compound & symmetry & method & result \\
\hline
Cu-Ag compound CuAg$_9$ & Pmmm & r2SCAN & closest Ag–Ag contact distance 2.70 Å; nearest-neighbour bond length d(Cu–Ag) 2.78 Å \\
calcium iron silicide (CaFeSi$_2$) & P2$_1$/m & r2SCAN & nearest-neighbour bond length d(Fe–Si) 2.30 Å; nearest-neighbour bond length d(Ca–Si) 2.96 Å \\
RuAg$_{2}$BaF$_{8}$ & P2/m, monoclinic & r2SCAN & nearest-neighbour bond length d(Ru–F) 1.89 Å; nearest-neighbour bond length d(Ag–F) 2.38 Å; nearest-neighbour bond length d(Ba–F) 2.60 Å \\
UO$_2$(H$_2$PO$_2$)$_2$·H$_2$O & P2$_1$/c & r2SCAN+rVV10 & nearest-neighbour bond length d(H–O) 0.97 Å; nearest-neighbour bond length d(H–P) 1.40 Å; nearest-neighbour bond length d(P–O) 1.52 Å; nearest-neighbour bond length d(U–O) 1.78 Å \\
ordered Ga$_{1.5}$Al$_{0.5}$Cl$_3$ & Cmc2$_1$ & r2SCAN+rVV10 & nearest-neighbour bond length d(Al–Cl) 2.13 Å; nearest-neighbour bond length d(Ga–Cl) 2.61 Å \\
La-Mg-Pt compound LaMg$_3$Pt$_2$ & Immm & r2SCAN & nearest-neighbour bond length d(Mg–Pt) 2.68 Å; nearest-neighbour bond length d(La–Pt) 3.10 Å \\
MgNiCo3O8 & R-3m & r2SCAN+U & nearest-neighbour bond length d(Co–O) 1.87 Å; nearest-neighbour bond length d(Mg–O) 2.04 Å; nearest-neighbour bond length d(Ni–O) 2.07 Å \\
ScCrAl5 & P4/mmm & r2SCAN & nearest-neighbour bond length d(Cr–Al) 2.55 Å; closest Al–Al contact distance 2.75 Å; nearest-neighbour bond length d(Sc–Al) 2.89 Å \\
Sc-Zn-In-Ga compound ScZnInGa & Pmmm & r2SCAN & nearest-neighbour bond length d(Sc–Ga) 2.93 Å; nearest-neighbour bond length d(Zn–In) 2.93 Å \\
Y-Ni-Ga compound Y$_3$Ni$_7$Ga$_2$ & R$\bar{3}$m & r2SCAN & nearest-neighbour bond length d(Ni–Ga) 2.42 Å; closest Ni–Ni contact distance 2.47 Å; nearest-neighbour bond length d(Y–Ni) 2.91 Å; nearest-neighbour bond length d(Y–Ga) 2.95 Å \\
Sr2Mg2GeSi & P4mm & r2SCAN & nearest-neighbour bond length d(Mg–Si) 2.80 Å; nearest-neighbour bond length d(Mg–Ge) 2.82 Å; nearest-neighbour bond length d(Sr–Ge) 3.32 Å \\
Ca-Rh-In-Ga compound Ca$_2$Rh$_5$InGa$_2$ & P4/mbm & r2SCAN & nearest-neighbour bond length d(Rh–Ga) 2.45 Å; nearest-neighbour bond length d(Rh–In) 2.75 Å; nearest-neighbour bond length d(Ca–Ga) 2.87 Å \\
francium neptunium fluoride (FrNpF$_6$) & R$\bar{3}$ & r2SCAN & nearest-neighbour bond length d(Np–F) 2.07 Å; nearest-neighbour bond length d(Fr–F) 3.18 Å \\
BaCoPaO5 & C2/c & r2SCAN+U & nearest-neighbour bond length d(Co–O) 1.87 Å; nearest-neighbour bond length d(Pa–O) 2.13 Å; nearest-neighbour bond length d(Ba–O) 2.60 Å \\
Ta2NbMoB4 & Amm2 & r2SCAN & closest B–B contact distance 1.87 Å; nearest-neighbour bond length d(Mo–B) 2.37 Å; nearest-neighbour bond length d(Ta–B) 2.37 Å; nearest-neighbour bond length d(Nb–B) 2.39 Å \\
Ti-Au-Zn compound Ti$_6$AuZn & Pm$\bar{3}$ & r2SCAN & closest Ti–Ti contact distance 2.53 Å; nearest-neighbour bond length d(Ti–Au) 2.83 Å; nearest-neighbour bond length d(Ti–Zn) 2.83 Å \\
YIr2CuB & P4/mmm & r2SCAN & nearest-neighbour bond length d(Cu–B) 2.08 Å; nearest-neighbour bond length d(Ir–B) 2.09 Å; nearest-neighbour bond length d(Y–Ir) 2.95 Å \\
C$_{23}$H$_{18}$Ag$_2$N$_{12}$ & P1 & r2SCAN+rVV10 & nearest-neighbour bond length d(C–H) 1.08 Å; nearest-neighbour bond length d(C–N) 1.16 Å; closest C–C contact distance 1.38 Å; nearest-neighbour bond length d(Ag–N) 2.13 Å \\
Hf-Mn-Zn compound HfMn$_4$Zn & F$\bar{4}$3m & r2SCAN & closest Mn–Mn contact distance 2.47 Å; nearest-neighbour bond length d(Hf–Mn) 2.93 Å; nearest-neighbour bond length d(Mn–Zn) 2.93 Å \\
C$_{14}$H$_{14}$N$_{12}$O$_6$Zn & P$\bar{1}$ & r2SCAN+rVV10 & nearest-neighbour bond length d(O–H) 0.98 Å; nearest-neighbour bond length d(C–H) 1.08 Å; nearest-neighbour bond length d(C–O) 1.25 Å; closest N–N contact distance 1.30 Å; nearest-neighbour bond length d(C–N) 1.33 Å; nearest-neighbour bond length d(Zn–O) 2.07 Å \\
Y-Zr-Ga compound YZrGa$_3$ & Cmcm & r2SCAN & closest Ga–Ga contact distance 2.37 Å; nearest-neighbour bond length d(Zr–Ga) 2.78 Å; nearest-neighbour bond length d(Y–Ga) 3.08 Å \\
copper cobalt telluride (Cu$_2$CoTe$_3$) & C2/m & r2SCAN & closest Cu–Cu contact distance 2.45 Å; nearest-neighbour bond length d(Cu–Te) 2.52 Å; nearest-neighbour bond length d(Co–Te) 2.60 Å \\
Pd-Pt-Zn compound PdPt$_6$Zn & P4/mmm & r2SCAN & closest Pt–Pt contact distance 2.73 Å; nearest-neighbour bond length d(Pt–Zn) 2.73 Å; nearest-neighbour bond length d(Pd–Pt) 2.77 Å \\
UY$_{2}$Cs$_{2}$Se$_{6}$ & C2/m, monoclinic & r2SCAN+rVV10 & nearest-neighbour bond length d(U–Se) 2.85 Å; nearest-neighbour bond length d(Y–Se) 2.87 Å; nearest-neighbour bond length d(Cs–Se) 3.59 Å \\
Y-Ni-Al compound Y$_3$NiAl$_5$ & P$\bar{6}$2m & r2SCAN & nearest-neighbour bond length d(Ni–Al) 2.67 Å; closest Al–Al contact distance 2.76 Å; nearest-neighbour bond length d(Y–Ni) 2.80 Å \\
Y-Zr-Rh compound YZrRh$_2$ & P4/mmm & r2SCAN & nearest-neighbour bond length d(Y–Rh) 2.90 Å; nearest-neighbour bond length d(Zr–Rh) 2.90 Å \\
Nb13Au3 & Pmmm & r2SCAN & closest Nb–Nb contact distance 2.55 Å; nearest-neighbour bond length d(Nb–Au) 2.91 Å \\
rubidium lithium copper hydride (Rb$_2$LiCuH$_4$) & Fddd & r2SCAN & nearest-neighbour bond length d(Cu–H) 1.66 Å; nearest-neighbour bond length d(Li–H) 1.86 Å; nearest-neighbour bond length d(Rb–H) 3.01 Å \\
hafnium tantalum nitride (Hf$_4$TaN$_4$) & I4/m & r2SCAN & nearest-neighbour bond length d(Hf–N) 2.21 Å; nearest-neighbour bond length d(Ta–N) 2.22 Å \\
MnSO$_4$ (manganese(II) sulfate) & Pmn2$_1$ & r2SCAN+U & nearest-neighbour bond length d(S–O) 1.46 Å; nearest-neighbour bond length d(Mn–O) 2.14 Å \\
Fe-Ru-Rh compound FeRuRh$_2$ & I4/mmm & r2SCAN & nearest-neighbour bond length d(Fe–Ru) 2.65 Å; closest Rh–Rh contact distance 2.65 Å \\
rubidium yttrium zirconium sulfide (Rb$_3$Y$_2$ZrS$_6$) & C2/m & r2SCAN+rVV10 & nearest-neighbour bond length d(Zr–S) 2.64 Å; nearest-neighbour bond length d(Y–S) 2.75 Å; nearest-neighbour bond length d(Rb–S) 3.24 Å \\